compound	symmetry	functional	cell volume per atom [Å³ per atom]
Ba2AuO2Cl	R-3m	LDA+U	24.1
Hf2 N1 Zn1	R-3m, no. 166	DFT (PBEsol)	15.1
Cd1 Pb3 Sn2 Te6	C2/m, no. 12	MACE-MPA-0 (machine-learned potential)	33.4
Ge4 Se5 Sr1	Immm, no. 71	DFT (r2SCAN)	24.2